formula, space group, system, theory, remark, result
amorphous indium gallium zinc oxide with an atomic ratio of In:Ga:Zn = 4:2:3, -, "Zn atom (bonded to 4 O; 2.90 Å from the defect) at interstitial H (charge +1; as a hydroxyl; nearest metals In at 2.6 Å, In at 2.7 Å, Zn at 2.9 Å, In at 3.2 Å and In at 3.3 Å)", LAK on r²SCAN geometries, such values missed their lab check; a learned potential made the glass, quadrupole coupling C_Q of ⁶⁷Zn 37.9 MHz
InGaZnO4 with an amorphous structure, -, "O atom (of a hydroxyl; neighbours Ga at 1.88 Å (which has 4 O), Zn at 2.10 Å (5 O), Zn at 2.23 Å (5 O); H at 0.973 Å; 0.97 Å from the defect) at interstitial H (charge +1; as a hydroxyl; nearest metals Ga at 2.4 Å, Zn at 2.5 Å, Zn at 2.7 Å, Zn at 2.8 Å and Ga at 2.9 Å)", r2SCAN, such values missed their lab check; a learned potential made the glass; includes a lasting rearrangement of the glass, quadrupole coupling C_Q of ¹⁷O -6.13 MHz; field-gradient asymmetry η 0.83
"AlF3/Cu(111), clean surface", -, associative (non-dissociative) adsorption at 1.14 nm⁻², vdW-DF2, "the same calculation in r2SCAN+rVV10 missed its lab check; counts from the monomer, though the vapour can be largely dimers", adsorption energy (negative if bound) -0.63 eV
the gas-phase dissociative electron attachment e⁻ + NbOCl3 → NbOCl2 + Cl⁻, -, -, PBE0-D3(BJ)//ωB97X-D3(BJ), not checked against measurements, thermochemical threshold energy at 0 K 0.95 eV
pre-reaction adduct for gas-phase formation of MoO(OH)Cl3 and SiCl(OSiH3)3 from MoOCl4 and Si(OH)(OSiH3)3, -, singlet; second reactant: a molecular model of a lone silanol; surface modeled: silica, ωB97X-D3(BJ), -, Si-Cl distance (bond that the reaction forms) 3.40 Å; Si-Cl Mayer bond order (bond that the reaction forms) 0.03
orthorhombic molybdenum mononitride, No. 62, "hydrogen interstitial, another low-energy site, H with 3 Mo and 4 N neighbors, 1.73 Å from the nearest ideal Mo lattice position", RPBE on rescaled r²SCAN geometries, not checked against measurements, "relative energy (above r2SCAN's most stable site, which has H next to 3 Mo and 4 N; without zero-point energy) 0.00 eV"
amorphous indium gallium zinc oxide with an atomic ratio of In:Ga:Zn = 3:1:1, -, "Zn atom (bonded to 5 O at 1.97 to 2.13 Å), non-defective cell, melt-quench realization 2", r2SCAN, such values missed their lab check; a learned potential made the glass, quadrupole coupling C_Q of ⁶⁷Zn 22.0 MHz; field-gradient asymmetry η 0.53
dissociative ionization of gaseous HfCl(OH)2 by electron impact to give HfCl(OH) + OH⁺ + 2 e⁻, -, -, PBE0-D3(BJ)//ωB97X-D3(BJ), not checked against measurements; the spin-orbit correction may lower a closed shell slightly too much, thermochemical threshold energy at 0 K 18.58 eV
Σ5 (310)[001] symmetric tilt grain boundary in CsCl-type RuAl containing interstitial H, -, one solute per 0.84 nm² of boundary area, RPBE, not checked against measurements, Rice-Wang change in the work of separation per solute atom (negative if embrittling) (solute left where the cleavage finds it) -0.58 eV
amorphous In2O3, -, "O atom (bonded to 4 In; 3.93 Å from the defect) at interstitial H (charge -1; as H on metal; nearest metals In at 1.9 Å, In at 2.0 Å, In at 2.8 Å, In at 2.8 Å and In at 3.3 Å)", r2SCAN, "such values missed their lab check; a learned potential made the glass; usually not the lowest form at this charge; the sign means little, as η is near 1", quadrupole coupling C_Q of ¹⁷O -1.43 MHz; field-gradient asymmetry η 0.95
gaseous In(acac), -, name: (acetylacetonato)indium, PBE0-D3(BJ)//ωB97X-D3(BJ), not checked against measurements, vertical ionization energy 8.30 eV; adiabatic ionization energy 7.78 eV
gas-phase dissociative electron attachment e⁻ + SH(NEt2) → SH⁻ + NEt2, -, -, PBE0-D3(BJ)//ωB97X-D3(BJ), not checked against measurements, thermochemical threshold energy at 0 K 0.22 eV
third transition state in the aqueous cleavage of the Si-N bond of Si(NH2)2(OH)-NHSiH3 (a cluster model of silicon nitride) by HO2⁻ (keeping its O-O bond), -, "3 further explicit waters, etchant at 1 mol/L, associative path; at this point: Si-N breaks", B3LYP-D4/C-PCM, -, Si-N distance (bond to the leaving group) 2.400 Å; magnitude of the imaginary frequency 141 cm-1
gas-phase reaction SnF4 → SnF3 + F, -, -, r²SCAN-D4//PBE0-D3(BJ), -, bond dissociation enthalpy at 298 K 437.6 kJ/mol
electron-impact ion-pair formation from gas-phase ZrF2(NH2) giving ZrF(NH2)⁺ and F⁻, -, -, PBE0-D3(BJ)//ωB97X-D3(BJ), not checked against measurements, thermochemical threshold energy at 0 K 10.14 eV
amorphous HfO2 with 6.7×10¹⁴ OH/cm², -, "reaction O-H* + Hf(NMe2)4 → O-Hf(NMe2)3* + HNMe2 (Hf(NMe2)4 = tetrakis(dimethylamido)hafnium) at a full inhibitor layer of butylphosphonic acid (bound by BuPO3H2 + OH* → PC4H10O3* + H2O; 3.3 per nm²), 1.19 nm² supercell, gas pressure 10 Pa", transition-state theory on r²SCAN+rVV10, "not checked against measurements; from a constrained structure, not a true saddle; one patch of a glass that a learned potential made; with estimated vibrations", "log10 of the net rate per site in s⁻¹, ignoring competing reactions (150 °C) -23.9; log10 of the net rate per site in s⁻¹, ignoring competing reactions (250 °C) -20.8; log10 of the net rate per site in s⁻¹, ignoring competing reactions (350 °C) -18.6"